Relaxed structures from a DFT study of a free-standing (-111) film of 6 cation layers cut from monoclinic (P21/c) Hf0.5Zr0.5O2; Hf and Zr in alternate planes, bare, doped with 1 Zn for Hf and 1 O vacancy per 44 Å² cell

They can include metastable forms, forms that only their symmetry keeps from distorting, and reference structures, such as a clean host or a free molecule. Many lattices were held, and may come from another functional. Learned potentials proposed many of the starting structures, and made any amorphous part.

A film (11 Hf, 47 O, 1 Zn and 12 Zr atoms), relaxed in r2SCAN+rVV10:
71
Lattice="6.7262 0 0 3.2387 6.5365 0 0 0 31.8" pbc="T T F"
O 8.484 4.386 6.977
O 5.54 3.541 7.423
O 0.253 0.213 7.527
Zr 3.517 4.488 7.841
O 3.385 2.356 7.851
Hf 5.373 1.596 8.142
O 7.255 6.531 8.156
Zr 2.061 0.888 8.406
Hf 7.121 4.482 8.425
O 7.323 2.342 8.923
O 5.147 5.44 9.122
O 2.337 4.571 9.464
O 5.11 1.889 10.097
O 2.356 1.168 10.487
O 6.871 4.284 10.703
Zr 7.091 2.096 11.031
O 0.181 0.04 11.143
Hf 5.363 5.655 11.256
Zr 8.833 5.023 11.45
O 4.071 4.104 11.579
Hf 3.841 2.088 11.727
O 7.317 6.445 12.024
O 1.887 2.991 12.242
O 5.77 2.196 12.594
O 5.138 6.078 13.273
O 9.079 5.284 13.663
O 3.605 1.874 13.861
Zr 7.086 6.2 14.174
O 6.901 4.16 14.298
Hf 2.113 3.28 14.441
Zr 5.592 2.605 14.604
O 7.546 1.707 14.706
Hf 3.851 6.221 14.858
O 4.085 4.028 15.183
O 5.365 0.597 15.394
O 5.783 6.328 15.759
O 1.9 3.647 16.43
O 5.848 2.872 16.821
O 3.61 6.004 17.006
Zr 3.864 3.797 17.326
O 3.677 1.758 17.504
Hf 5.61 0.864 17.592
Zr 2.358 0.193 17.766
O 7.547 5.831 17.846
Hf 7.33 3.813 18.025
O 0.852 1.615 18.354
O 5.366 4.729 18.556
O 2.544 3.956 18.885
O 5.427 1.151 19.61
O 2.598 0.448 20.002
O 7.096 3.571 20.156
Zr 7.338 1.374 20.506
Hf 5.615 4.973 20.813
O 3.703 5.883 20.778
O 4.307 3.388 20.93
Zr 2.373 4.3 20.886
Hf 4.102 1.381 21.169
O 7.61 5.707 21.462
O 2.113 2.319 21.723
O 6.039 1.619 22.124
O 5.512 5.169 22.847
O 2.577 4.512 23.058
O 3.774 1.041 23.18
Zr 7.472 5.438 23.584
Zn 3.931 5.76 23.842
Hf 2.401 2.505 23.856
Zr 5.744 1.888 24.144
O 7.24 3.509 24.302
O 1.114 1.034 24.364
O 4.124 2.926 24.823
O 8.714 6.505 24.774

A film (11 Hf, 47 O, 1 Zn and 12 Zr atoms), relaxed in r2SCAN+rVV10:
71
Lattice="6.7262 0 0 3.2387 6.5365 0 0 0 32" pbc="T T F"
O 8.564 4.438 6.987
O 5.619 3.6 7.437
O 0.333 0.28 7.535
O 3.464 2.43 7.898
Zr 3.595 4.554 7.852
O 4.085 0.058 8.134
Hf 5.451 1.656 8.155
Zr 2.139 0.949 8.419
Hf 7.199 4.549 8.434
O 7.404 2.405 8.942
O 5.224 5.503 9.134
O 2.405 4.679 9.467
O 5.196 1.907 10.114
O 2.437 1.215 10.505
O 6.952 4.343 10.712
Zr 7.169 2.152 11.046
O 0.269 0.103 11.216
Hf 5.445 5.705 11.274
O 4.137 4.151 11.534
Zr 8.916 5.074 11.463
Hf 3.923 2.143 11.74
O 7.402 6.494 12.058
O 1.966 3.046 12.257
O 5.84 2.319 12.596
O 5.239 6.015 13.306
O 9.16 5.299 13.691
O 3.693 1.907 13.865
Zr 7.171 6.226 14.2
Hf 2.199 3.296 14.464
O 7.002 4.202 14.463
O 0.879 1.717 14.608
Zr 5.677 2.622 14.627
Hf 3.937 6.244 14.881
O 4.171 4.039 15.232
O 5.451 0.624 15.428
O 5.854 6.515 15.755
O 2.036 3.453 16.482
O 5.883 2.809 16.845
O 3.7 5.962 17.003
Zr 3.935 3.75 17.377
Hf 5.739 0.818 17.655
O 7.603 5.799 17.697
Zr 2.423 0.166 17.784
O 3.832 1.755 18.002
Hf 7.413 3.773 18.034
O 0.952 1.616 18.298
O 5.444 4.684 18.541
O 2.587 4.181 18.893
O 5.73 0.768 19.762
O 2.615 0.158 19.962
O 7.179 3.586 20.13
Zn 0.787 1.245 20.446
O 4.328 3.304 20.613
Zr 4.092 1.289 20.784
Hf 5.684 4.79 20.797
Zr 2.372 4.214 20.906
O 3.863 5.803 21.426
O 2.172 2.228 21.489
O 7.497 5.62 21.716
O 4.296 1.597 22.749
O 5.518 4.26 22.963
O 2.584 4.242 23.089
O 7.249 1.341 23.169
Hf 3.911 5.879 23.467
Hf 2.411 2.219 23.672
Zr 7.387 5.299 23.797
Zr 5.621 2.372 24.087
O 2.5 0.048 24.191
O 8.912 6.434 24.513
O 7.402 3.435 24.653
O 3.906 2.647 25.013

A film (11 Hf, 47 O, 1 Zn and 12 Zr atoms), relaxed in r2SCAN+rVV10:
71
Lattice="6.7262 0 0 3.2387 6.5365 0 0 0 32" pbc="T T F"
O 8.502 4.427 7
O 0.271 0.265 7.548
O 5.558 3.586 7.45
O 3.403 2.412 7.9
Zr 3.534 4.538 7.864
O 4.027 0.043 8.16
Hf 5.39 1.642 8.168
Zr 2.078 0.935 8.432
Hf 7.138 4.533 8.448
O 7.343 2.39 8.955
O 5.163 5.488 9.146
O 2.347 4.651 9.482
O 5.134 1.905 10.127
O 2.376 1.204 10.518
O 6.891 4.33 10.727
Zr 7.108 2.139 11.059
O 0.205 0.089 11.214
Hf 5.383 5.695 11.286
Zr 8.855 5.062 11.475
O 4.079 4.14 11.559
Hf 3.862 2.131 11.753
O 7.342 6.483 12.067
O 1.905 3.032 12.269
O 5.782 2.292 12.614
O 5.171 6.03 13.313
O 9.103 5.289 13.7
O 3.631 1.902 13.881
Zr 7.11 6.219 14.208
O 6.936 4.192 14.445
Hf 2.139 3.291 14.471
O 7.55 1.714 14.644
Zr 5.616 2.612 14.642
Hf 3.872 6.241 14.894
O 4.113 4.036 15.253
O 5.388 0.616 15.43
O 5.792 6.468 15.766
O 1.961 3.489 16.483
O 5.861 2.816 16.866
O 3.642 5.996 17.025
Zr 3.884 3.769 17.388
Hf 5.654 0.825 17.684
O 7.548 5.807 17.724
Zr 2.391 0.18 17.788
O 3.749 1.763 17.801
Hf 7.353 3.794 18.021
O 0.905 1.601 18.394
O 5.416 4.724 18.547
O 2.509 4.173 18.88
O 5.615 0.804 19.754
O 2.512 0.274 20.035
O 7.093 3.459 20.122
Zr 0.73 1.283 20.557
O 4.288 3.376 20.617
Zn 4.07 1.401 20.779
Hf 5.65 4.791 20.806
Zr 2.382 4.252 20.897
O 3.81 5.814 21.345
O 2.126 2.401 21.582
O 7.477 5.449 21.732
O 4.186 1.584 22.716
O 7.088 1.304 22.782
O 5.438 4.394 22.972
O 2.571 4.338 23.176
Hf 3.855 5.926 23.453
Hf 2.401 2.245 23.676
Zr 7.314 5.256 23.73
Zr 5.507 2.202 24.038
O 2.375 0.145 24.215
O 5.638 0.033 24.503
O 7.336 3.324 24.499
O 3.859 2.663 25

A film (11 Hf, 47 O, 1 Zn and 12 Zr atoms), relaxed in r2SCAN+rVV10:
71
Lattice="6.7262 0 0 3.2387 6.5365 0 0 0 32.2" pbc="T T F"
O 8.486 4.357 7.021
O 5.543 3.508 7.463
O 0.257 0.176 7.568
O 3.389 2.315 7.876
Zr 3.521 4.451 7.882
Hf 5.377 1.561 8.182
O 7.264 6.496 8.221
Zr 2.065 0.855 8.446
Hf 7.124 4.445 8.47
O 7.325 2.306 8.961
O 5.15 5.405 9.162
O 2.346 4.514 9.509
O 5.112 1.874 10.136
O 2.358 1.142 10.526
O 6.874 4.251 10.743
Zr 7.094 2.066 11.07
O 0.181 0.006 11.159
Hf 5.366 5.626 11.294
Zr 8.836 4.996 11.488
O 4.08 4.077 11.639
Hf 3.845 2.058 11.764
O 7.317 6.416 12.055
O 1.891 2.96 12.283
O 5.778 2.142 12.638
O 5.133 6.09 13.303
O 9.08 5.267 13.692
O 3.606 1.852 13.899
Zr 7.088 6.178 14.209
O 6.9 4.132 14.292
Hf 2.117 3.262 14.466
Zr 5.589 2.59 14.641
O 7.559 1.696 14.792
Hf 3.851 6.202 14.892
O 4.079 4.015 15.207
O 5.368 0.577 15.416
O 5.79 6.25 15.795
O 1.895 3.708 16.456
O 5.844 2.888 16.846
O 3.606 6.013 17.052
O 3.656 1.752 17.42
Zr 3.854 3.801 17.364
Hf 5.594 0.875 17.63
Zr 2.345 0.224 17.787
Hf 7.339 3.807 18.029
O 7.541 5.84 17.963
O 0.847 1.646 18.374
O 5.343 4.713 18.6
O 2.585 3.901 18.964
O 5.421 1.291 19.593
O 2.543 0.486 19.96
O 7.06 3.625 20.158
Zr 7.293 1.418 20.522
Hf 5.713 5.155 20.705
O 3.699 5.833 20.739
Zr 2.206 4.452 20.934
Zn 4.134 1.249 21.127
O 7.52 5.762 21.499
O 2.322 2.448 21.558
O 5.917 1.927 22.001
O 5.395 4.949 22.675
O 2.529 4.516 23.01
O 3.847 0.996 23.356
Hf 2.421 2.482 23.638
O 1.053 0.894 23.667
Zr 7.272 5.459 23.871
Zr 5.803 1.822 23.98
Hf 4.116 5.404 24.203
O 7.311 3.326 24.287
O 4.14 3.234 24.591
O 8.975 6.388 24.781
O 5.829 5.616 25.179

A film (11 Hf, 47 O, 1 Zn and 12 Zr atoms), relaxed in r2SCAN+rVV10:
71
Lattice="6.7262 0 0 3.2387 6.5365 0 0 0 32.1" pbc="T T F"
O 8.49 4.362 6.985
O 5.547 3.513 7.43
O 0.259 0.185 7.537
Zr 3.525 4.459 7.846
O 3.392 2.325 7.85
Hf 5.38 1.568 8.155
O 7.266 6.503 8.186
Zr 2.067 0.864 8.416
Hf 7.128 4.452 8.434
O 7.328 2.314 8.933
O 5.152 5.411 9.127
O 2.348 4.528 9.471
O 5.115 1.875 10.11
O 2.361 1.146 10.497
O 6.878 4.256 10.711
Zr 7.094 2.07 11.046
O 0.184 0.012 11.135
Hf 5.37 5.631 11.256
Zr 8.841 4.995 11.451
O 4.08 4.08 11.594
Hf 3.849 2.065 11.739
O 7.325 6.42 12.021
O 1.894 2.965 12.256
O 5.778 2.159 12.617
O 5.142 6.075 13.266
O 9.082 5.265 13.661
O 3.609 1.85 13.871
Zr 7.098 6.179 14.163
O 6.908 4.135 14.286
Hf 2.119 3.257 14.452
Zr 5.591 2.598 14.632
O 7.559 1.689 14.755
Hf 3.851 6.193 14.849
O 4.079 4.011 15.187
O 5.367 0.576 15.396
O 5.793 6.266 15.742
O 1.897 3.666 16.446
O 5.858 2.869 16.849
O 3.607 6.006 16.996
O 3.67 1.734 17.414
Zr 3.824 3.788 17.376
Hf 5.611 0.863 17.581
Zr 2.353 0.196 17.707
O 7.549 5.837 17.904
Hf 7.367 3.812 18.058
O 0.852 1.593 18.366
O 5.344 4.741 18.543
O 2.578 3.891 18.963
O 5.402 1.277 19.597
O 2.619 0.482 19.914
O 6.976 3.539 20.123
Zr 7.392 1.453 20.483
Zr 5.679 5.08 20.669
O 3.745 5.936 20.757
Zn 2.326 4.539 20.864
Hf 4.132 1.201 21.168
O 2.453 2.43 21.543
O 7.515 5.765 21.464
O 5.901 1.942 21.99
O 5.429 4.899 22.669
O 2.482 4.536 23.046
O 3.861 1.019 23.271
O 1.061 0.928 23.6
Hf 2.415 2.559 23.628
Zr 7.291 5.418 23.811
Zr 5.818 1.851 24.01
Hf 4.114 5.448 24.131
O 7.309 3.325 24.345
O 4.153 3.222 24.573
O 8.97 6.457 24.761
O 5.832 5.644 25.115

A film (11 Hf, 47 O, 1 Zn and 12 Zr atoms), relaxed in r2SCAN+rVV10:
71
Lattice="6.7262 0 0 3.2387 6.5365 0 0 0 31.8" pbc="T T F"
O 8.531 4.41 7.018
O 5.586 3.569 7.467
O 0.298 0.25 7.575
O 3.431 2.399 7.932
Zr 3.562 4.523 7.884
O 4.054 0.028 8.177
Hf 5.418 1.627 8.193
Zr 2.105 0.921 8.456
Hf 7.167 4.517 8.466
O 7.369 2.376 8.977
O 5.193 5.472 9.164
O 2.373 4.635 9.501
O 5.161 1.893 10.152
O 2.402 1.191 10.54
O 6.918 4.312 10.748
Zr 7.133 2.123 11.086
O 0.23 0.072 11.226
Hf 5.411 5.679 11.301
Zr 8.882 5.045 11.493
O 4.106 4.125 11.582
Hf 3.891 2.116 11.779
O 7.369 6.468 12.078
O 1.932 3.016 12.298
O 5.81 2.268 12.648
O 5.195 6.03 13.321
O 9.125 5.282 13.715
O 3.656 1.886 13.907
Zr 7.139 6.208 14.216
O 6.963 4.178 14.445
Hf 2.163 3.28 14.495
O 0.853 1.705 14.695
Zr 5.64 2.612 14.682
Hf 3.897 6.224 14.901
O 4.124 4.028 15.258
O 5.412 0.603 15.456
O 5.821 6.426 15.768
O 1.978 3.496 16.522
O 5.888 2.838 16.907
O 3.665 5.982 17.035
Zr 3.883 3.768 17.418
Hf 5.662 0.815 17.676
O 3.762 1.741 17.716
Zr 2.407 0.193 17.774
O 7.564 5.781 17.776
Hf 7.435 3.773 18.109
O 0.862 1.566 18.418
O 5.422 4.715 18.592
O 2.605 4.073 18.983
O 5.537 0.786 19.769
O 2.574 0.392 19.93
O 7.115 3.416 20.199
Zr 0.7 1.319 20.592
Zr 5.637 4.845 20.667
Zn 2.451 4.118 20.938
O 4.388 3.309 21.016
Hf 4.111 1.259 21.233
O 7.184 5.684 21.73
O 2.204 2.16 21.755
O 4.339 6 21.858
O 6.048 1.562 22.163
O 2.456 4.527 22.911
O 3.901 1.152 23.358
Hf 2.4 2.601 23.726
Zr 7.435 5.539 23.776
Hf 3.992 5.643 23.882
Zr 5.82 1.97 24.101
O 7.23 3.491 24.165
O 1.064 1.135 24.26
O 4.156 3.411 24.504
O 5.754 5.579 24.706
O 8.973 6.435 24.782

A film (11 Hf, 47 O, 1 Zn and 12 Zr atoms), relaxed in r2SCAN+rVV10:
71
Lattice="6.7262 0 0 3.2387 6.5365 0 0 0 32.3" pbc="T T F"
O 8.571 4.367 7.017
O 5.604 3.583 7.49
O 0.329 0.251 7.55
Zr 3.58 4.552 7.9
O 3.465 2.439 8
O 4.046 0.032 8.056
Hf 5.436 1.62 8.192
Zr 2.136 0.96 8.416
Hf 7.213 4.525 8.451
O 7.375 2.374 8.961
O 5.227 5.492 9.149
O 2.41 4.787 9.522
O 5.188 1.704 10.163
O 2.4 1.17 10.48
O 6.95 4.291 10.679
Zr 7.131 2.09 11.086
Hf 5.425 5.618 11.152
O 0.351 0.052 11.513
O 4.141 4.11 11.589
Zr 8.842 5.062 11.603
Hf 3.862 2.06 11.829
O 1.921 3.027 12.224
O 7.08 6.38 12.24
O 5.78 2.234 12.59
O 9.245 5.221 13.66
O 3.63 2.003 13.881
O 6.89 4.18 14.304
Zn 7.136 6.19 14.421
Hf 2.087 3.296 14.487
O 0.82 1.65 14.551
Zr 5.596 2.637 14.633
Zr 3.723 6.227 15.043
O 4.093 4.054 15.295
O 5.371 0.612 15.477
O 5.671 6.392 15.723
O 1.886 3.58 16.478
O 5.842 2.845 16.868
O 3.558 5.973 17.109
Zr 3.847 3.754 17.4
O 3.656 1.736 17.569
Hf 5.572 0.862 17.657
Zr 2.352 0.165 17.752
O 7.518 5.805 17.844
Hf 7.329 3.783 18.073
O 0.834 1.588 18.381
O 5.362 4.704 18.589
O 2.517 3.926 18.955
O 5.395 1.17 19.662
O 2.588 0.443 20.017
O 7.08 3.542 20.208
Zr 7.345 1.343 20.516
O 3.656 5.856 20.683
Hf 5.592 4.954 20.788
O 4.289 3.371 21.033
Zr 2.327 4.324 20.989
Hf 4.094 1.333 21.233
O 7.528 5.698 21.545
O 2.118 2.264 21.776
O 6.047 1.552 22.151
O 5.345 5.297 22.784
O 2.558 4.513 23.128
O 3.848 1.089 23.335
Hf 2.394 2.529 23.829
Zr 7.267 5.465 23.877
Zr 5.819 1.815 24.128
O 7.213 3.395 24.18
O 1.096 1.005 24.302
Hf 4.141 5.439 24.369
O 4.15 3.234 24.74
O 8.907 6.4 24.85
O 5.9 5.543 25.283

A film (11 Hf, 47 O, 1 Zn and 12 Zr atoms), relaxed in r2SCAN+rVV10:
71
Lattice="6.7262 0 0 3.2387 6.5365 0 0 0 32.3" pbc="T T F"
O 8.523 4.404 7.024
O 5.577 3.561 7.47
O 0.291 0.233 7.575
O 3.423 2.38 7.911
Zr 3.555 4.51 7.889
O 4.051 0.015 8.196
Hf 5.409 1.616 8.192
Zr 2.099 0.907 8.452
Hf 7.16 4.504 8.471
O 7.363 2.362 8.97
O 5.185 5.46 9.169
O 2.372 4.603 9.511
O 5.15 1.897 10.146
O 2.395 1.184 10.536
O 6.91 4.301 10.75
Zr 7.133 2.114 11.074
O 0.223 0.058 11.212
Hf 5.403 5.671 11.303
Zr 8.875 5.034 11.5
O 4.107 4.117 11.609
Hf 3.875 2.106 11.779
O 7.36 6.459 12.078
O 1.923 3.008 12.298
O 5.809 2.227 12.63
O 5.188 6.053 13.325
O 9.116 5.287 13.722
O 3.643 1.886 13.91
Zr 7.123 6.207 14.221
O 6.963 4.17 14.424
Hf 2.15 3.29 14.532
Zr 5.65 2.594 14.639
O 0.861 1.708 14.722
Hf 3.88 6.237 14.902
O 4.163 4.038 15.188
O 5.387 0.609 15.445
O 5.817 6.377 15.804
O 2.058 3.577 16.556
O 5.843 2.843 16.834
O 3.608 5.946 16.996
Zr 3.998 3.773 17.25
Hf 5.614 0.826 17.662
O 3.691 1.8 17.728
Zr 2.399 0.161 17.807
Zn 7.314 3.81 17.853
O 7.574 5.801 17.967
O 0.832 1.465 18.409
O 5.189 4.772 18.644
O 5.41 1.158 19.701
O 2.576 0.421 20.078
O 7.31 3.626 20.066
Zr 7.336 1.386 20.465
Hf 5.605 4.926 20.691
O 3.614 5.861 20.715
O 4.152 3.376 20.765
Zr 2.29 4.375 21.118
Hf 4.076 1.354 21.22
O 7.481 5.715 21.61
O 2.101 2.279 21.81
O 5.991 1.738 22.133
O 5.301 5.123 22.761
O 2.492 4.482 23.133
O 3.822 1.079 23.344
Hf 2.342 2.483 23.851
Zr 7.208 5.445 23.881
Zr 5.78 1.81 24.119
O 1.039 0.953 24.195
O 7.202 3.376 24.3
Hf 4.106 5.401 24.345
O 4.089 3.224 24.753
O 8.87 6.376 24.822
O 5.838 5.577 25.276

A film (11 Hf, 47 O, 1 Zn and 12 Zr atoms), relaxed in r2SCAN+rVV10:
71
Lattice="6.7262 0 0 3.2387 6.5365 0 0 0 32.2" pbc="T T F"
O 8.539 4.38 7.021
O 5.596 3.528 7.461
O 0.311 0.192 7.569
O 3.443 2.327 7.86
Zr 3.575 4.467 7.879
Hf 5.432 1.579 8.18
O 7.323 6.513 8.241
Zr 2.118 0.874 8.448
Hf 7.177 4.461 8.47
O 7.376 2.324 8.956
O 5.203 5.423 9.164
O 2.404 4.512 9.508
O 5.163 1.908 10.132
O 2.409 1.168 10.527
O 6.925 4.272 10.742
O 0.231 0.024 11.135
Zr 7.143 2.087 11.07
Hf 5.416 5.651 11.297
Zr 8.888 5.02 11.477
O 4.136 4.101 11.654
Hf 3.903 2.082 11.762
O 7.366 6.44 12.043
O 1.941 2.983 12.28
O 5.836 2.134 12.641
O 5.174 6.147 13.308
O 9.136 5.293 13.67
O 3.653 1.894 13.897
O 6.937 4.149 14.239
Zr 7.146 6.2 14.191
Hf 2.153 3.295 14.436
Zr 5.628 2.606 14.659
O 0.9 1.736 14.847
Hf 3.875 6.244 14.894
O 4.105 4.058 15.217
O 5.408 0.588 15.367
O 5.895 6.256 15.822
O 8.63 3.863 16.422
O 5.851 2.948 16.796
O 3.656 6.1 17.033
Zr 3.91 3.904 17.325
Zn 5.619 0.983 17.502
O 3.649 1.828 17.473
Zr 2.297 0.368 17.713
Hf 7.364 3.677 17.991
O 0.959 1.749 18.368
O 5.69 4.908 18.422
O 2.488 4.275 18.811
O 5.467 1.045 19.525
O 2.625 0.464 19.914
O 7.133 3.553 20.138
Zr 7.336 1.344 20.441
O 4.324 3.386 20.683
Hf 5.669 4.981 20.702
O 3.757 5.881 20.75
Zr 2.375 4.348 20.879
Hf 4.168 1.358 21.061
O 7.582 5.721 21.452
O 2.199 2.306 21.649
O 6.055 1.687 22.027
O 5.446 5.11 22.71
O 2.61 4.499 23.029
O 3.907 1.073 23.206
Hf 2.45 2.509 23.705
Zr 7.328 5.443 23.789
O 1.135 0.95 24.022
Zr 5.861 1.811 24.024
O 7.301 3.369 24.186
Hf 4.197 5.416 24.254
O 4.202 3.208 24.642
O 8.967 6.403 24.755
O 5.944 5.582 25.179

A film (11 Hf, 47 O, 1 Zn and 12 Zr atoms), relaxed in r2SCAN+rVV10:
71
Lattice="6.7262 0 0 3.2387 6.5365 0 0 0 32.2" pbc="T T F"
O 8.483 4.402 7.015
O 5.543 3.545 7.463
O 0.254 0.206 7.562
O 3.391 2.331 7.817
Zr 3.521 4.479 7.875
Hf 5.375 1.595 8.185
O 7.276 6.527 8.262
Zr 2.065 0.894 8.425
Hf 7.13 4.473 8.465
O 7.324 2.338 8.944
O 5.144 5.439 9.15
O 2.368 4.489 9.511
O 5.098 1.958 10.134
O 2.362 1.181 10.498
O 6.871 4.305 10.729
O 0.164 0.033 11.091
Zr 7.1 2.097 11.054
Hf 5.354 5.675 11.249
Zr 8.824 5.02 11.492
O 4.103 4.136 11.705
Hf 3.819 2.12 11.764
O 7.294 6.472 12.048
O 1.878 2.985 12.23
O 5.825 2.142 12.658
O 5.095 6.284 13.261
O 9.041 5.35 13.633
O 3.607 1.961 13.887
Zr 7.103 6.302 14.152
O 6.831 4.231 14.303
Zn 2.078 3.39 14.355
Zr 5.485 2.773 14.569
Hf 3.831 6.076 14.823
O 4.15 4.153 15.216
O 5.645 0.771 15.262
O 2.458 0.103 15.659
O 1.918 3.479 16.355
O 5.837 2.861 16.762
O 3.603 5.979 16.984
Zr 3.804 3.756 17.304
Hf 5.626 0.868 17.547
O 3.713 1.74 17.557
O 7.541 5.81 17.561
Zr 2.354 0.182 17.699
Hf 7.365 3.798 17.908
O 0.848 1.6 18.298
O 5.4 4.727 18.482
O 2.513 4.012 18.842
O 5.43 1.076 19.563
O 2.612 0.428 19.923
O 7.107 3.528 20.092
Zr 7.36 1.334 20.424
O 3.692 5.846 20.638
Hf 5.617 4.925 20.679
O 4.3 3.341 20.869
Zr 2.343 4.313 20.892
Hf 4.12 1.315 21.129
O 7.547 5.677 21.452
O 2.143 2.254 21.676
O 6.057 1.575 22.047
O 5.381 5.207 22.693
O 2.577 4.482 23.032
O 3.87 1.06 23.229
Hf 2.415 2.5 23.731
Zr 7.287 5.43 23.783
Zr 5.839 1.787 24.031
O 1.114 0.962 24.15
O 7.247 3.362 24.127
Hf 4.164 5.405 24.265
O 4.169 3.2 24.647
O 8.928 6.376 24.752
O 5.917 5.531 25.185
